Simulation summary

Task: estimate the r²SCAN result for a regular near-interfacial C-C bond in SiO2-on-4H-SiC model 4 (polar basal planes) (1.1 Å into the 4H-SiC from interface 1, the Si face, (0001), of 4H-SiC against SiO2, total charge 0, reaction: C-C + H2O → C-OH + H-C) (remark: one path at one site in one model; only H's modes are counted, with one too many at the saddle; not checked against measurements).
Answer: zero-point correction to the forward barrier (with hydrogen) -0.015 eV, zero-point correction to the forward barrier (with deuterium) -0.010 eV, zero-point correction to the reverse barrier (with hydrogen) 0.007 eV, zero-point correction to the reverse barrier (with deuterium) 0.005 eV, zero-point correction to the reaction energy (with hydrogen) -0.021 eV and zero-point correction to the reaction energy (with deuterium) -0.015 eV

Q: What does r²SCAN give for aluminum at the coherent heterophase boundary joining the (111) plane of rhodium to the (0001) plane of ruthenium (one solute atom per 0.75 nm², matched at 1:1 surface cells, rotated by 0°, Ru strained by -0.6% and -0.6%) (remark: not checked against measurements; an idealized interface, with no sites tried inside the Ru)?
A: The segregation energy from a substitutional site in bulk Rh (negative if bound) (most stable site) is 0.05 eV.

Task: estimate the PBEsol on HSE06 geometries result for C on N's site next to Hf on Al's site in wurtzite AlN in P63mc (charge -1, spin 1/2, about Cs symmetry, nucleus: Al with 4 N at 1.85 to 1.90 Å, 5.32 Å from the atom with the most spin, mean of 2 alike) (remark: the isotropic part lacks core polarization).
Answer: isotropic ²⁷Al hyperfine coupling a 31.1 MHz and axial ²⁷Al hyperfine coupling b (A∥ = a + 2b) 0.77 MHz

Task: estimate the HSE06 on r2SCAN geometries result for an O atom (bonded to 1 In, 1 Ga and 1 Zn at 1.83 to 2.15 Å) (the lower in coupling of 2 such) in InGaZnO4 (amorphous, quench rate = 3 K/ps) (defect-free, quenched sample 6) (remark: such values missed their lab check; a learned potential made the glass).
Answer: quadrupole coupling C_Q of ¹⁷O 4.64 MHz

Task: estimate the RPBE//r2SCAN+rVV10 result for the reaction H2O(g) → O(surface) + H2(g) on initially bare Ir(100), after adsorbing 27.2 O per nm² (1.18 nm² cell) (remark: r2SCAN+rVV10 missed its lab check; a rebuilt layer, which a real surface needn't reach).
Answer: mean reaction energy (from zero up to this coverage) 1.50 eV

Q: What does HSE give for Pd on Ge's site in diamond-cubic Ge in Fd-3m (in its lowest form at each charge) (remark: the spin is unsure; a charge isn't stable at this strain)?
A: The transition level above the valence band top at -2% biaxial strain in the (001) plane in the most favourable orientation (+1/0) is -0.193 eV, the transition level above the valence band top at +2% biaxial strain in the (001) plane in the most favourable orientation (+1/0) is -0.144 eV and the transition level above the valence band top at -1% strain under uniaxial stress along [110] in the most favourable orientation (+1/0) is -0.042 eV.

Task: estimate the r²SCAN result for a Zn atom (bonded to 5 O at 1.98 to 2.16 Å) in amorphous oxide with a metal composition of In:Ga:Zn = 5:1:6 (defect-free, quenched sample 7) (remark: such values missed their lab check; a learned potential made the glass).
Answer: quadrupole coupling C_Q of ⁶⁷Zn 19.5 MHz and field-gradient asymmetry η 0.68

Q: What does TASK give for substitutional Ga on an Al site near the amorphous Al2O3/amorphous InGa3Zn2O8 interface (0.8 Å into the amorphous Al2O3 from interface 1, at a site bonded to 6 O) (remark: one site in one model; shallow levels aren't counted)?
A: The stable charge across the gap of amorphous InGa3Zn2O8 is 0.00 e.

Q: What does r²SCAN give for the 13 O atoms (those within 4 Å of the defect) at an O vacancy (charge +2; the missing O was bonded to 1 In and 2 Ga; nearest metals Ga at 1.9 Å, Ga at 2.3 Å, In at 2.5 Å, In at 3.0 Å and Ga at 3.2 Å) in amorphous oxide with a metal composition of In:Ga:Zn = 2:3:1 (remark: not checked against measurements; a learned potential made the glass; without the cell's charged background, about 0.2 eV higher per unit of positive charge)?
A: The mean initial-state O 1s binding-energy shift (relative to the same atoms without the defect) is 0.39 eV.

Q: What does HSE06 ΔSCF give for an O atom (bonded to 3 Si at 1.77 to 1.78 Å; 2.0 Å from the defect's centre; 5.9 Å into the amorphous SiO2 from the interface) at an O vacancy (charge +2; 5.7 Å into the amorphous SiO2 from the interface) in a stack of amorphous SiO2 on amorphous InGaZnO4 (model 2) (remark: atoms' shifts narrowly missed their lab check; one small model of the interface; atoms move off their sites)?
A: The core-level O 1s binding-energy shift (relative to the same atom without the defect) is 3.64 eV.

Q: What does r2SCAN+rVV10 give for a C atom (bonded to H, O and 2 C) of intact adsorbed iPrOH on clean β-Ga2O3(010) surface (coverage 0.73 per nm²) (remark: the surface is metastable, as it has a lower form)?
A: The bond length C-H is 1.09 Å, the bond length C-O is 1.47 Å, the shortest bond length C-C is 1.51 Å, the longest bond length C-C is 1.52 Å and the height above the adsorbate-free surface's top heavy atom is 2.6 Å.

Q: What does TASK on r2SCAN geometries give for GaAlAs2 (space group P-4m2) in which Cd replaces 6.25% of the Al atoms (6.8×10²⁰ cm⁻³) (ordered alloy, periodic array of neutral dopants, at the undoped r2SCAN lattice, no spin-orbit coupling) (remark: not checked against measurements)?
A: The band velocity relative to the undoped band's (corrected for the array's band folding, at the Fermi surface) is 0.94, the spectral weight kept by the unfolded band (at the Fermi surface) is 80 %, the share of the band on Cd (at the Fermi surface) is 4.9 % and the share of the band on the replaced atom before doping (at the Fermi surface) is 0.5 %.

Task: estimate the harmonic transition-state theory on r2SCAN+rVV10//rev-vdW-DF2 result for the reaction SiI* + H* → HI* + Si* on Si/Ti-terminated Ti5Si3(0001) (remark: the same calculation in rev-vdW-DF2 missed its lab check on barriers; run without spin, with rev-vdW-DF2's change with spin added; the program warned about an electronic state; a much lower path may exist; the path's real top is probably higher; only an estimate, as no saddle converged).
Answer: log10 of the forward rate constant in s⁻¹ (200 °C, per site at unit coverages) -15.0, log10 of the forward rate constant in s⁻¹ (300 °C, per site at unit coverages) -9.8, log10 of the forward rate constant in s⁻¹ (400 °C, per site at unit coverages) -6.2 and log10 of the backward rate constant in s⁻¹ (300 °C, per site at unit coverages) 8.8

Task: estimate the r²SCAN result for GaP (F-43m) with Sn on 1.56% of the Ga sites (3.9×10²⁰ cm⁻³) (periodic array of neutral dopants, at the undoped r2SCAN lattice, no spin-orbit coupling) (remark: the same calculation in HSE06 missed its lab check).
Answer: calculated change in the band gap on doping (between the host-like band edges) -0.028 eV

Task: estimate the r²SCAN result for tungsten substituted for iridium at the coincidence interface of IrAl(110) and oxygen-terminated alpha-quartz SiO2(0001) (one solute atom per 1.27 nm², matched at 10:6 surface cells, rotated by 0°, SiO2 strained by 1.4% and -0.6%) (remark: not checked against measurements; an idealized interface, with no sites tried inside the SiO2; the partner has distorted; the host has moments that may be an artifact).
Answer: segregation energy from a substitutional site in bulk IrAl (negative if bound) (most stable site) -3.13 eV

Q: What does r2SCAN-D4/SMD//B3LYP-D4 give for HF attack on Ge(OH)3-OH in water with cleavage of the Ge-O bond (3 further explicit waters, etchant at 1 mol/L, associative path) (remark: this method missed its lab check; in ωB97M-V/SMD it lies below a neighboring minimum, so is no barrier from that side)?
A: The Gibbs energy of the second transition state relative to the separated reactants (H transfer, 25 °C) is -0.9 kJ/mol.

Q: What does rev-vdW-DF2 give for F2 adsorbed on W(110)-(2×1)-O with 0.5 ML O in threefold hollows (coverage 0.88 per nm², reacted: split into 2 × F (on W), 1 F-F bond opened)?
A: The shortest bond from adsorbate F to surface W is 2.12 Å.

Q: What does rev-vdW-DF2//r2SCAN+rVV10 give for ZnEt₂ on the pristine InAs(110) surface (coverage 0.64 per nm², intact) (remark: the same calculation in r2SCAN+rVV10 missed its lab check)?
A: The adsorption energy (negative if bound) is -0.68 eV.

Q: What does HSEsol give for Ga on Sn's site next to Nb on Sn's site in rutile SnO2 in P42/mnm (in its lowest form at each charge) (remark: not checked against measurements)?
A: The lowest principal value of the elastic dipole (positive if it expands the crystal) (charge 0) is -12.6 eV, the middle principal value of the elastic dipole (positive if it expands the crystal) (charge 0) is -10.9 eV and the highest principal value of the elastic dipole (positive if it expands the crystal) (charge 0) is -5.3 eV.

Q: What does r2SCAN+rVV10 on rev-vdW-DF2 geometries give for an ordered monolayer of the thiol C18H38S (R-SH → RS* + ½ H2, R = octadecyl) on bare (100)-oriented ZrN surface (3.18 molecules per nm², 1 per cell) (remark: not checked against measurements)?
A: The reaction energy per molecule (from the uncoated surface and the gas, negative if favourable) is -3.57 eV and the work function of the uncoated surface is 2.28 eV.

Task: estimate the HSE result for a Ga–Hf defect pair (Ga_{Al}–Hf_{Al}) in θ-alumina in C2/m, No. 12 (in its lowest form at each charge) (remark: not checked against measurements).
Answer: lowest principal value of the elastic dipole (positive if it expands the crystal) (charge -1, Fermi level at the valence band top) 10.9 eV, middle principal value of the elastic dipole (positive if it expands the crystal) (charge -1, Fermi level at the valence band top) 14.7 eV and highest principal value of the elastic dipole (positive if it expands the crystal) (charge -1, Fermi level at the valence band top) 28.7 eV

Task: estimate the rev-vdW-DF2 result for Al(C2H5)3 adsorbed on Al/Ni-terminated NiAl(110) precovered with 1.2 iPr-amd per nm² (1.64 nm² cell, iPr-amd: N,N'-diisopropylacetamidinate) (remark: this method missed its lab check on clean surfaces; the layer rearranges into a higher form than its reference, and a lower one may exist).
Answer: adsorption energy (negative if bound) -0.71 eV

Q: What does B3LYP-D4/C-PCM give for the first transition state in the aqueous cleavage of the Hf-N bond of HfF3-NHHf(OH)3 (a cluster model of the oxidised surface of a nitride of Hf) by F⁻ (3 further explicit waters, etchant at 1 mol/L, a path on which the metal first binds the new group; at this point: Hf-F forms)?
A: The Hf-N distance (bond to the leaving group) is 2.245 Å, the magnitude of the imaginary frequency is 106 cm-1, the Hf-F distance (forming bond) is 3.217 Å and the angle between the forming bond and the bond to the leaving group is 87 degrees.

Q: What does r2SCAN+rVV10 give for tetragonal P42/nmc Hf0.5Zr0.5O2 with Ba and Nb substituting 6.25% and 12.5% of the cations, respectively (stress-free, one quasi-random Hf13Zr13Nb4Ba2O64 cell) (remark: the tetragonal cell is distorted, and is tetragonal only on average)?
A: The density is 7.708 g/cm³.

Task: estimate the rev-vdW-DF2 result for the reaction Ru(C6H6)(tmm)* → Ru(cyclo[CCHCHCHCHCH])(tmm)* + H* on Ru(0001) precovered with 10.1 H per nm² (1.59 nm² cell, tmm: trimethylenemethane) (remark: this method missed its lab check on clean surfaces' barriers; the barrier may be too high, as the path starts above the reactants' lowest state; the search may have missed a lower arrangement of the layer; any barrier to entering the layer is left out).
Answer: energy of the transition state relative to the gas-phase reactant -0.76 eV

Q: What does RPBE give for Mn at the Σ13 (510)[001] symmetric tilt grain boundary in bcc Mo (1.32 solute atoms per nm²) (remark: the same calculation in r2SCAN missed its lab check)?
A: The segregation energy from its most stable site in bulk Mo (negative if bound) (most stable site) is -0.53 eV.

Q: What does r2SCAN ΔSCF on HSE06 geometries give for an O atom (bonded to 4 Hf at 1.95 to 2.36 Å; 3.0 Å from the defect's centre; 2.7 Å into the monoclinic HfO2 from the interface) at an O vacancy (charge +2; 3.5 Å into the monoclinic HfO2 from the interface) in a stack of monoclinic HfO2(001) film on an amorphous SiO2 substrate (remark: atoms' shifts narrowly missed their lab check; one small model of the interface; atoms move off their sites; the defect has rebonded away from its first site)?
A: The core-level O 1s binding-energy shift (relative to the mean line inside the monoclinic HfO2 without the defect) is 1.83 eV.

Task: estimate the PBEsol on HSE06 geometries result for Ga-site Pd (Pd_{Ga}) in wurtzite gallium nitride in P63mc, No. 186 (charge +1, spin 1, about C3v symmetry, nucleus: Ga with 4 N at 1.93 to 1.98 Å, 3.18 Å from the atom with the most spin, mean of 3 alike) (remark: the isotropic part lacks core polarization).
Answer: isotropic ⁶⁹Ga hyperfine coupling a -14.6 MHz and axial ⁶⁹Ga hyperfine coupling b (A∥ = a + 2b) 0.49 MHz

Task: estimate the r2SCAN+rVV10 result for the etch step (*Si)(*SiH)SiBr2 + Br(g) → Si-Br-Si, with the radical bridging the two atoms whose bond has parted (Br• breaking the Si-Si chain bond; once the site has reacted with 1 HBr) on Si(110), with one H on each top Si atom (1.25 nm² cell) (remark: not checked against measurements; other bonds change too; without the halogen atom's spin-orbit coupling).
Answer: reaction energy (from the separated reactants to the product) -1.43 eV

Task: estimate the PBEsol on r2SCAN geometries result for vacancy-assisted Ir migration in TaSi2 (tantalum disilicide) in P6222, No. 180 (on Ta's site, paired with a vacancy of Ta) (remark: not checked against measurements; an upper bound; a lower path may be missing; activation energies built on it missed their lab check).
Answer: migration barrier (in all three dimensions) 5.85 eV and top of the highest hop in which the guest moves (above the lowest guest-vacancy pair) 4.32 eV

Task: estimate the G0W0@ωB97X-D3(BJ)//ωB97X-D3(BJ) result for gaseous LuMe3 (name: trimethyllutetium) (remark: not checked against measurements).
Answer: binding energy of occupied level 7 (counted from the highest, with levels of like energy grouped) 15.6 eV, binding energy of occupied level 8 (counted from the highest, with levels of like energy grouped) 20.9 eV and binding energy of occupied level 9 (counted from the highest, with levels of like energy grouped) 35.6 eV

Task: estimate the dielectric-dependent r2SCAN hybrid on r2SCAN geometries result for V_Al at the As core of the 90° Shockley partial dislocation in AlAs (aluminum arsenide) in F-43m, No. 216 (Burgers vector 1/6⟨112⟩, line along ⟨110⟩, glide plane (111), core structure: glide set, with the double-period reconstruction, one defect per 16.1 Å of line) (remark: the same calculation in r2SCAN missed its lab check in Si; includes the potential of a charged line, which depends on the cell).
Answer: binding energy to the dislocation (positive if they attract, Fermi level at mid-gap, charge -3 at the core and -2 in the bulk) 1.97 eV